{"formula": "Si(100)-(2×1) with the dangling bond of every dimer atom saturated by one Cl", "case": "surface Si atom (bonded to 3 Si, and to F of the adsorbate; 2.0 Å below the adsorbate-free surface's top heavy atom) beside reacted HfF4 (turned into ClF4Hf (with Cl from the slab, on Si)), adsorbate coverage of 0.85 per nm²", "xc": "r2SCAN ΔSCF on r2SCAN+rVV10 geometries", "remark": "its lab check passed, but had no case like this; other products may be lower", "core-level Si 2p3/2 binding energy (from the vacuum level of the adsorbate-free surface, calibrated to one measured line) [eV]": 106.21, "core-level Si 2p3/2 binding-energy shift (relative to the substrate's own line) [eV]": 1.29, "initial-state part of the Si 2p3/2 shift (relative to the substrate's own line) [eV]": 0.94, "final-state (screening) part of the Si 2p3/2 shift (relative to the substrate's own line) [eV]": 0.35}